Simulation summary

Compound & Symmetry & System & Functional & Remark & Result \\
\hline
HfNbC2 & No. 166 & with the lattice vectors of HfWC2 & DFT-PBEsol & - & density of electronic states g(E) within roughly 0.2 eV on either side of the Fermi level 0.299 states/eV per atom; average Fermi velocity 6.597 10⁵ m/s \\
Ba2HfZrO6 & No. 123 & - & DFT (r2SCAN) & - & isotropic shear modulus μ (Hill approximation) 104.8 GPa; polycrystalline Young's modulus (Hill) 260.1 GPa; stiffness matrix element C11 329.7 GPa; stiffness matrix element C12 86.06 GPa; stiffness matrix element C13 86.04 GPa \\
Tm2Pt6Ni2P & Amm2 & - & DFT-PBE & - & unit-cell parameter a 4.251 Å; cell parameter along the b axis 15.97 Å; c 5.422 Å \\
BaMoO3 & No. 221 & with the lattice vectors of BaBiO3 & DFT-PBE & - & computed bandgap energy 0.00 eV \\
Hf2ZrSnO8 & P1 & +0.8% uniaxial strain along [001] & vdW-DF-C09 & doubtful & conduction-band effective mass 1.42 m₀ \\
PbSiPSb & No. 160 & with the lattice vectors of PbSiAsSb & rev-vdW-DF2 & - & lowest zone-center optical phonon frequency (negative if imaginary) 42.74 1/cm \\
InGaNSb & P3m1 & +1% biaxial strain in the (0001) plane & MACE-MPA-0 (machine-learned potential) & - & energy relative to the unstrained structure 1.218 meV per atom; mean in-plane stress σ_∥ (positive = tensile) 0.874 GPa \\
RhCo2 & No. 164 & -1% (0001) biaxial strain & SevenNet-l3i5 (machine-learned potential) & - & V/N 11.9 A^3/atom \\